Computed values

crystal; space group; case; theory; remark; result; measured
La₂CuSi; Amm2, orthorhombic; -; DFT-PBEsol; doubtful; resistivity ρ at 300 K 158.3 uOhm cm; -
V2IrC; R3m; -; DFT-r2SCAN; -; "density of electronic states g(E) within roughly 0.2 eV on either side of the Fermi level 0.505 states/eV per atom; average electron speed at the Fermi level 3.194 10⁵ m/s"; -
SrIn₂SnO₆; R3, rhombohedral; -; TASK; -; calculated bandgap 3.04 eV; -
Ti2HgCl4; C2/m; -; PET-OMAD-S+D3(BJ) (machine-learned potential); -; "polycrystalline shear modulus in the Voigt-Reuss-Hill approximation 12.72 GPa; Young's modulus (Voigt–Reuss–Hill average) 32.10 GPa; isotropic Poisson ratio (VRH) 0.261; speed of sound (longitudinal, polycrystalline) 2.905 km s⁻¹; transverse sound velocity vt of the polycrystalline aggregate 1.652 km s⁻¹; Debye temperature ΘD from the average sound velocity 194.3 K"; -
BeCd₂STe₂; I4̄m2, tetragonal; -; PET-OMAD-S (machine-learned potential); -; atomic volume 26.7 Å³/atom; -
ordered AuIn₀.₅Ga₀.₅Se₂; I4̄, tetragonal; -; HISS+SOC; -; calculated bandgap 0.43 eV; -
CrCu₂ScN; P4/mmm, tetragonal; -; rev-vdW-DF2; -; calculated bandgap 0.00 eV; -
ordered Ga₀.₅Al₀.₅BN₂; R3m, rhombohedral; at a pressure of 10 GPa; DFT-r2SCAN; -; "unit-cell parameter a 2.828 Å; unit cell dimension c 28.05 Å; D_calc 4.471 g/cm³; avg. NN distance rNN 1.647 Å; shortest Ga–neighbor distance in the first coordination shell 1.841 Å; first-shell Ga bond distance (max.) 1.911 Å"; -
Zr₃SeTe₅; P3m1, trigonal; (0001) biaxial strain, ε = +0.8%; HSE06+D3(BJ); -; calculated bandgap 0.00 eV; -
CdAsS₂Br; C2/m, monoclinic; -; MACE-MPA-0 (machine-learned potential); -; atomic volume 25.4 Å³/atom; -
GaN; R3m, rhombohedral; -; DFT-HSE06; -; calculated Eg (direct) 3.083 eV; GaN (wurtzite, P63mc): band gap = 3.42 eV (300 K)
InCu₂Bi; Pmmn, orthorhombic; -; DFT-r2SCAN; -; frequency of the lowest Γ-point optical mode (negative values denote imaginary frequencies) 37.50 cm⁻¹; -
NaCdCl₃; Pm3̄m, cubic; -; DFT-PBEsol; without LO-TO splitting; top zone-centre optical mode 266 cm⁻¹; -
Cs₂PbZn₂Se₃S; Cm, monoclinic; -; DFT-r2SCAN; -; calculated bandgap 1.75 eV; -
MoP2; C2/m; -; SCAN; doubtful: it includes the strain energy of another functional's geometry; heat of formation -0.50 eV/atom; -
AuIn; P1̄, triclinic; -; DFT-r2SCAN; -; heat of formation -0.24 eV/atom; AuIn (phase not stated): formation enthalpy = -10.8 kcal/mol (298.15 K)